Computed values

With optB88-vdW//rev-vdW-DF2, we obtain for the reaction CHCC* → CHC* + C* on Mo(111) (remark: the same calculation in rev-vdW-DF2 missed its lab check) an activation barrier from the adsorbed reactant of 1.08 eV.
With optB88-vdW//rev-vdW-DF2, we obtain for the surface reaction Ru(CF₃C(O)CC(CF₃)O)_ads → Ru_ads + CF₃C(O)CC(CF₃)O_ads on Ru(0001) (remark: the same calculation in rev-vdW-DF2 missed its lab check; the saddle has no imaginary mode on a rigid slab) an activation barrier from the adsorbed reactant of 0.54 eV.
With RPBE//rev-vdW-DF2, we obtain for the reaction RhCp(CO)2* → Rh(CO)2* + (Cp)* on Rh(111) precovered with 12.7 H per nm² (cell cross-section 1.57 nm^2) (remark: DFT didn't follow the whole path) an activation barrier from the adsorbed reactant of 0.92 eV and an energy of the transition state relative to the gas-phase reactant of 0.20 eV.